First-principles data

dissociation of adsorbed MoNCl3 into adsorbed MoCl3 and N on Mo/N-terminated β-Mo2N(001) | optB88-vdW//rev-vdW-DF2 (remark: this method puts whole depositions too far uphill) | ΔE_rxn (species adsorbed separately) 0.41 eV
3C-GaP, gallium–phosphorus divacancy (V(Ga)–V(P)), lowest-energy structure taken separately for each charge | DFT-HSE06 (remark: not checked against measurements) | (0/2-) defect level above the top of the valence band 1.03 eV | pressure coefficient of the (0/-2) transition level relative to the valence band maximum -71 meV/GPa | d(E_C − E_T)/dp, 0/-2 level 51 meV/GPa
a-Si4O5N2, one triplet O2 molecule, at the bottleneck of a single glass model, ring made of 6 Si, 3 N and 3 O, centered 1.85 Å from the nearest atom of the undeformed glass, closest gas–glass pair O–O at 2.47 Å | r2SCAN+rVV10 (remark: not checked against measurements; a learned potential made the glass; the search can miss sites where the gas takes an electron or reacts) | E_a for permeation (highest transition state on the easiest route through the glass vs. the free gas) 0.92 eV | diffusion energy barrier ΔE_diff (top of the easiest pathway through the glass, with the lowest-energy site as zero) 1.25 eV | zero-point energy correction to the permeation barrier 0.06 eV
tetragonal (P42/nmc) HfO2 with Ta on 12.5% of the cation sites and N on 6.25% of the anion sites, stress-free, one quasi-random Hf28Ta4O60N4 cell | DFT-HSE06 (remark: not checked against measurements; the tetragonal cell is distorted, and is tetragonal only on average) | computed bandgap (counting any defect levels) 4.71 eV
the aqueous cleavage of the In-N bond of InCl2(H2O)-NH2 (a cluster model of InN) by water, 3 further explicit waters, in pure water, hydrolysis | r2SCAN-D4/SMD//B3LYP-D4 (remark: this method missed its lab check; includes the metal's uptake of water; the metal may hold too few waters) | Gibbs free energy of the reactant complex relative to the separated reactants at 25 °C -19.1 kJ/mol | free energy change from the separate reactants to the In-N bond-breaking transition state at 25 °C 35.2 kJ/mol | Gibbs free energy of the product complex relative to the separated reactants at 25 °C -1.1 kJ/mol
clean Mo(110) surface, surface Mo atom (bonded to 10 Mo, and to C and O of the adsorbate; 0.1 Å above the adsorbate-free surface's top heavy atom; one of 2 alike) beside intact adsorbed CO, adsorption density 0.89 nm⁻² | r2SCAN on r2SCAN+rVV10 geometries | Q_Bader of Mo (ground state) 0.25 e | Bader charge of Mo with the core hole (hole charge included) -0.18 e | initial-state ΔBE(Mo 3d5/2) range across like atoms (max − min) 0.08 eV
amorphous InMgO_x with In/Mg = 5/1 (atomic ratio) | DD-PBE0 (remark: a learned potential made the glass; not checked against measurements) | optical dielectric constant 3.94
amorphous Ga-Zn mixed oxide with a molar Ga-to-Zn ratio of 1:1, Ga atom (neighbours O at 1.84, 1.85, 1.89 and 1.89 Å; nearest metal Zn at 2.76 Å; 3.62 Å from the defect) at interstitial H (charge 0; as H on metal; nearest metals Zn at 1.8 Å, Zn at 1.9 Å, Zn at 3.0 Å, Ga at 3.2 Å and Zn at 3.3 Å) | HSE06 on r2SCAN geometries (remark: a learned potential made the glass; the structure isn't a minimum in HSE06; this method's Ga and In couplings were 30 to 70% too small in two measured radicals; the isotropic part lacks core polarization; this form is never the stable one in HSE06) | isotropic hyperfine coupling a_iso of gallium-69 -14.6 MHz | ⁶⁹Ga hyperfine tensor principal component with the smallest absolute value -13.4 MHz | principal ⁶⁹Ga HFCC (middle in magnitude) -14.7 MHz | principal ⁶⁹Ga HFCC (largest in magnitude) -15.6 MHz
amorphous InGaZnO_x (In/Ga/Zn molar ratio 3/1/2), O atom (neighbours In at 2.08 Å (which has 5 O), In at 2.10 Å (5 O), In at 2.16 Å (5 O)), pristine, quenched model 1, 1 eV broadening, energies calibrated against the measured ZnO peak | r2SCAN with half a core hole (remark: such values missed their lab check; a learned potential made the glass) | X-ray absorption onset E_onset at the O K edge (0.25 Mb criterion) 530.67 eV | O K-edge XAS centroid (528–548 eV) 538.38 eV | energy position of peak 1 of 2 in the O K-edge X-ray absorption near-edge structure 533.1 eV | photon energy of O K-edge absorption peak 2 of 2 541.7 eV
anatase-type TiO2 with Ti-site co-doping by 1 Be and 2 Sb per 8 formula units, most stable arrangement identified, P1 cell fully relaxed at 0 GPa, ideal anatase axis convention with a ≤ b | r2SCAN+rVV10 (remark: not checked against measurements) | lattice parameter a 3.811 Å | b 3.813 Å | c lattice parameter 9.649 Å | volume per formula unit 35.04 Å3 | largest deviation of α, β or γ from 90° 0.8 °
five-coordinate site of α-AlF3(01-12), reaction Al* + en(g) → Al(en)* (en = ethylenediamine) at a top Al atom (originally bonded to 5 F), 1.92 nm² slab cell | rev-vdW-DF2//r2SCAN+rVV10 (remark: not checked against measurements) | ligand-uptake reaction energy -3.02 eV
otherwise H-covered Si(001)-(2×1) with SB steps (rebonded), reaction SiHCl3(g) → SiHCl2* + Cl* (dissociative adsorption) at the two atoms of the upper terrace's last dimer (bare Si and bare Si), in-plane supercell area 4.73 nm² | transition-state theory on r2SCAN+rVV10 (remark: this method missed its lab check on barriers; a bare dimer is flat rather than buckled in some state) | log10 of the reaction rate per free site in s⁻¹ from the gas at 1 Torr and 400 °C 1.2 | log10 of the reaction rate per free site in s⁻¹ from the gas at 1 Torr and 600 °C 1.2 | log10 of the reaction rate per free site in s⁻¹ from the gas at 1 Torr and 800 °C 1.3 | log10 of the reaction rate per free site in s⁻¹ from the gas at 1 Torr and 1000 °C 1.4 | log10 of the rate constant in s⁻¹ from the adsorbed state at 400 °C 9.7 | log10 of the rate constant in s⁻¹ from the adsorbed state at 600 °C 10.1
bare Cu(111), (cyclopentadienyl)tris(dimethylamido)hafnium adsorbed on a full inhibitor layer of butyl(dimethylamino)dimethylsilane (bound by SiMe2(nBu)(NMe2) → SiC8H20N* + ½ H2; 1.3 per nm²), less one molecule per cell,, 1.48 nm² cell | optB88-vdW//r2SCAN+rVV10 (remark: not checked against measurements) | E_ads of the molecule (negative = bound) -1.41 eV
Si substituting for Al at the Σ3 (111)[1-10] symmetric tilt grain boundary in CsCl-type NiAl, 7.04 solute atoms per nm² | DFT-r2SCAN | shortest Si–Ni interatomic distance 2.40 Å | shortest Si–Al interatomic distance 2.89 Å | q_Bader(Si solute) 0.09 e | Δδ_n (normal expansion, relative to clean GB) 0.01 Å
a free-standing (111) film of 2 cation layers cut from polar orthorhombic (Pca21) Hf0.5Zr0.5O2, polar axis c, Hf and Zr in alternate planes, with 1 × (F⁻ added on the positive face and O replaced by F on the negative face) per 45 Å² cell | r2SCAN+rVV10 (remark: not checked against measurements) | average M–O_4c bond length on the positive polar face 2.18 Å | average Bader charge of 4-fold coordinated O on the positive polar surface -1.35 e
reaction Ru(acac)2(CO)2(g) + AlCl3(g) + 5/2 H2(g) → RuAl(s) + 2 CH3CCC(CH3)O(g) + 2 CO(g) + 3 HCl(g) + 2 H2O(g), acac: acetylacetonate | ωB97M-V with measured sublimation enthalpies and rev-vdW-DF2's formation energy of the solid (remark: this method missed its lab check) | 298 K reaction enthalpy 6.39 eV
ferroelectric Pca2_1 Hf0.5Zr0.5O2(001) film sandwiched between Pt(110) electrodes under short-circuit conditions, 8 cation planes thick, ordered alloy, fcc Pt strained to fit the film, abrupt single-domain model, polarization counted from cubic fluorite, polarized from bottom to top, with one O vacancy in the outermost layer at the top interface, one per 79 Å², neutral cell | r2SCAN+rVV10 (remark: not checked against measurements; the electrode is strained by up to 5.7%; an electrode reconstructed) | d(vacancy–nearest Zr) after relaxation 2.09 Å | d(vacancy–nearest Pt) after relaxation 2.10 Å | d(vacancy–nearest O) after relaxation 1.89 Å | d(vacancy–nearest Hf) after relaxation 1.83 Å
amorphous gallium zinc oxide (Ga:Zn = 5:1 in atomic ratio) with interstitial hydrogen, one H–Zn bond (1.68 Å) and one H–Ga bond (1.73 Å), first O neighbour of H at 2.53 Å, defect in the -1 charge state | DFT-r2SCAN (remark: a learned potential made the glass; this method's wavenumbers just missed their lab check) | highest harmonic wavenumber of H 1464 cm-1 | H Bader charge -0.46 e
bare Ru(0001), S atom (in C4H4S; bonded to C, and to 2 Ru of the surface) of reacted thiophene (rearranged), coverage 0.99 per nm² | r2SCAN+rVV10 (remark: other products may be lower) | S–C bond length 1.79 Å | minimum S–Ru bond distance to the substrate 2.32 Å | length of the longest bond from sulfur to surface ruthenium 2.35 Å | vertical position with respect to the top non-H surface atom prior to adsorption 2.0 Å
gaseous SiF3(NHtBu), name: (tert-butylamino)trifluorosilane | ωB97M-V//ωB97X-D3(BJ) | N 2p character of the vertically ionized orbital 69 % | C 2p character of the vertically ionized orbital 17 % | hole-orbital RMS radius (vertical ionisation) 1.6 Å
CoSn-type NiIn | r2SCAN with spin–orbit coupling + Boltzmann transport (remark: the same calculation in r2SCAN missed its lab check) | electrical resistivity due to phonon scattering at 673 K, current along a 60.8 uOhm cm | electrical resistivity due to phonon scattering at 673 K, current along c 8.65 uOhm cm | average electrical resistivity over crystal directions at 673 K, phonon scattering only 20.2 uOhm cm
antipolar Pbca phase of HfO2 with 3.12% cation-site Nb and 1.56% anion-site N substitution, zero stress, one Hf31NbO63N special quasirandom structure (SQS) | r2SCAN+rVV10 (remark: not checked against measurements) | energy relative to the polar orthorhombic Pca2_1 phase -18.7 meV per formula unit
substitutional N at the O site in a-InGaZnO with In:Ga:Zn = 5:1:6, O site, d(In–O) = 2.14, 2.20, 2.21 Å in the defect-free cell | HISS (remark: a learned potential made the glass; not checked against measurements, and a related check on crystals missed; a single hole may be bound too weakly; one site in one model) | effective U parameter (correlation energy) -0.44 eV
hydroxyl-covered monoclinic ZrO2(-111) with a bridging OH density of 4.5 × 10¹⁴ cm⁻², N atom (in C6H18HfN3; bonded to 2 C and Hf, and to Zr of the surface; one of 2 alike) of the adsorbed product of the step O-H* + Hf(NMe2)4 → O-Hf(NMe2)3* + HNMe2, adsorption density 0.75 nm⁻² | r2SCAN ΔSCF on r2SCAN+rVV10 geometries (remark: not checked against measurements; the product may have lower forms) | N 1s ΔBE (ref.: N bound to 2 C and 1 Hf in gaseous Hf[N(CH3)2]4) -0.31 eV | N 1s core-level shift in the initial-state approximation, referenced to N bonded to 2 C and Hf in gas-phase Hf[N(CH3)2]4 0.77 eV | final-state relaxation part of the N 1s chemical shift relative to N bonded to 2 C and one Hf in an isolated Hf(NMe2)4 molecule -1.08 eV
Si(001)-(2×1) with no spectator adsorbates around the reaction site, reaction CH3* + H* → CH4(g) (recombinative desorption) at the two atoms of one dimer (Ge-CH3 and Ge-H), in-plane supercell area 2.36 nm² | RPBE//r2SCAN+rVV10 (remark: r2SCAN+rVV10 missed its lab check on barriers; a higher saddle may lie on the way; other bonds change too; the surface rearranged as it relaxed) | activation energy E_a 2.03 eV | reverse reaction barrier relative to the adsorbed product state 1.63 eV
α-cristobalite SiO2(101) with 4.9 Q³ silanols/nm², C atom (in a molecule with no bond to the surface; bonded to 3 F and C; one of 2 alike) of intact adsorbed hexafluoroacetylacetone (enol), adsorption density 0.61 nm⁻² | r2SCAN+rVV10 | length of the shortest carbon–fluorine bond 1.33 Å | distance from C to its farthest bonded F neighbor 1.35 Å | d(C–C) 1.54 Å | vertical position with respect to the top non-H surface atom prior to adsorption 2.8 Å
e + CrOCl3 → Cl + CrOCl2+ + 2e (dissociative ionization, gas phase) | CCSD(T)//ωB97X-D3(BJ) (remark: not checked against measurements; some of this molecule's thresholds have a large triples correction; spin-contaminated) | thermochemical threshold E_th(0 K) 12.74 eV
P adlayer on IrSi(011) with Si termination, indexed with b < a < c, slab cell with a surface area of 1.57 nm² | RPBE//rev-vdW-DF2 (remark: not checked against measurements; the surface itself rearranges) | E_f per adsorbate at 16.5 nm⁻² (average, referenced to PH3(g) and H2(g)) -0.09 eV
additional F atom in a-WN, in one cell, at the most stable site, with nearby atoms W 2.04, W 2.04, N 2.32, N 2.34 Å away, without zero-point energy | RPBE on rescaled r2SCAN geometries (remark: not checked against measurements; a learned potential made the glass) | absorption energy per atom at the most stable site relative to F2 gas -2.12 eV
interstitial H in amorphous InGaZnO4 (cooled at 3 K/ps), 168-atom sample no. 3, Fermi level at the conduction band minimum, against ½H2 | DFT-HSE06 (remark: a learned potential made the glass; not checked against measurements) | site-minimum formation energy, charge +1 -0.83 eV | formation energy at the energetically preferred site for net charge -1, taking only the hydride form for the -1 state 0.97 eV | formation energy of a hydroxyl with two nearby trapped electrons at the most stable site in charge state -1 0.27 eV
dissociative electron attachment to gas-phase WSCl yielding Cl⁻ and WS | CCSD(T)//ωB97X-D3(BJ) (remark: not checked against measurements; a ground state's spin is unsure) | thermochemical threshold E_th(0 K) 1.05 eV
gaseous P(NMe2) | PBE0-D3(BJ) | central-atom-to-ligand P-N distance 1.648 Å | intrinsic atomic orbital charge on the central P 0.07 e | q(P) of the central atom from Bader analysis 0.60 e